Mg$_{2}$OS in I$\bar{4}$2d, No. 122 / DFT-HSE06 / atomic volume: 16.3 Å³/atom